| compound | case | theory | remark | harmonic frequency ω [cm-1] |
|---|---|---|---|---|
| SiO<sub>2</sub> (amorphous, surface OH: 4.1 nm⁻²) | band of the O-H stretch of hydrogen-bonded OH bonded to Si (the higher in wavenumber of 2 such; one mode per cell) at the reacting site before the step O-H* + SiMe3(NEt2) → O-SiMe2(NEt2)* + CH4, slab model with a cell area of 1.5 nm² | rev-vdW-DF2 | such values missed their lab check in r2SCAN+rVV10; one small patch, and a learned potential made the glass | 3445 |